Calculated properties

We ran r2SCAN+rVV10 with HSE06 band edges on P-3m1 BaMg2As2(0001) deposited on P4mm BaTiO3(210) and found that its valence offset (film less substrate) is 2.44 eV and its conduction offset (film less substrate) is 0.728 eV.